Computed values

We ran ωB97X-D3(BJ) on gaseous Ti(C5Me5)(OMe)⁺ (doublet, cation of: methoxo(pentamethylcyclopentadienyl)titanium) and found that its ZPE is 7.225 eV. When one Ne atom in borophosphosilicate glass with three B and two P to 14 Si (modelled as Si28B6P4O75) is calculated with transition-state theory on PBE0-D3(BJ) on r2SCAN+rVV10 geometries (remark: not checked against measurements; the glass is a bond-switching model; uncertain by an order of magnitude or more; a real film may be far more permeable; in some cells the top is approximate, as no saddle converged), the common logarithm of the infinite-dilution permeability in mol m⁻¹ s⁻¹ Pa⁻¹ at T = 25 °C (median of 5 supercells) is -20.1, the common logarithm of the infinite-dilution permeability in mol m⁻¹ s⁻¹ Pa⁻¹ at T = 200 °C (median of 5 supercells) is -17.6, the common logarithm of the infinite-dilution permeability in mol m⁻¹ s⁻¹ Pa⁻¹ at T = 400 °C (median of 5 supercells) is -16.3 and the common logarithm of the infinite-dilution permeability in mol m⁻¹ s⁻¹ Pa⁻¹ at T = 900 °C (median of 5 supercells) is -15.1. We ran a collision-limit estimate on ωB97M-V//PBE0-D3(BJ) on the gas-phase reaction Ca(OEt)2 → Ca(OEt) + OEt (remark: not checked against measurements) and found that its log₁₀ of the upper-bound high-pressure-limit rate coefficient in s⁻¹ at 200 °C is -26.0, its log₁₀ of the upper-bound high-pressure-limit rate coefficient in s⁻¹ at 300 °C is -18.2 and its log₁₀ of the upper-bound high-pressure-limit rate coefficient in s⁻¹ at 400 °C is -12.8. When HBr adsorbed on the Al/Sc-terminated Al3Sc(111) surface is calculated with detailed balance with unit sticking on optB88-vdW//rev-vdW-DF2 (remark: the same calculation in rev-vdW-DF2 missed its lab check on binding energies; some starts fell apart, so it may be short-lived), the log10 of the thermal desorption rate constant k_des in s⁻¹ at 200 °C is 10.0, the log10 of the thermal desorption rate constant k_des in s⁻¹ at 300 °C is 10.7 and the log10 of the thermal desorption rate constant k_des in s⁻¹ at 400 °C is 11.1. We ran HSE06 hybrid DFT on Ce incorporated on the Zn sublattice in ZnInGaO4 in R3m and found that its shortest Ce–O bond length, q = +2 is 2.08 Å, its magnitude of the Ce displacement from its lattice site for defect charge +2 is 0.05 Å, its shortest Ce–O bond length, q = +1 is 2.19 Å and its magnitude of the Ce displacement from its lattice site for defect charge +1 is 0.07 Å. We ran PBE0-D3(BJ) on gaseous MoCl2 and found that its distance from the central Mo to the ligand Cl atom is 2.263 Å, its q_IAO of the central Mo is 0.82 e and its net atomic charge of the central molybdenum atom by Bader partitioning is 1.15 e. We ran CCSD(T)//ωB97X-D3(BJ) on electron-attachment-induced dissociation of gaseous CuO into Cu⁻ and a neutral oxygen atom (remark: not checked against measurements) and found that its thermodynamic threshold energy at 0 K is 1.60 eV. When the initial uptake of MoOCl4 with no inhibitor on bare TiN(100) against amorphous SiO2 terminated by 4.1 OH per nm² (precursor at 10 Pa) is calculated with transition-state theory on optB88-vdW//r2SCAN+rVV10 (no better than guessing on published processes) (remark: r2SCAN+rVV10 missed its lab check on sticking probabilities; first steps on ideal surfaces, not a film's selectivity; one patch of a glass that a learned potential made; the slab has a lower form; this approach missed its lab check on selectivity; uptake on TiN(100) may be too high), the log10(rate on TiN(100) / rate on SiO2) at 250 °C is 1.1, the log10(rate on TiN(100) / rate on SiO2) at 400 °C is 1.9 and the log10(rate on TiN(100) / rate on SiO2) at 550 °C is 2.4.